DFT results

At the DFT-r2SCAN level, Ba2 O9 Sr1 Ti3 [Cm, #8] ((001) plane strained biaxially by -0.5%) shows a maximum first-shell Sr–neighbour separation r_max of 2.897 Å.
At the DFT-PBEsol level, ordered Ba₀.₅Sr₀.₅TiO₃ [Amm2, #38] (at 2 gigapascals) shows a maximum first-shell Sr–neighbour separation r_max of 2.866 Å and a volume change of -1.317 %.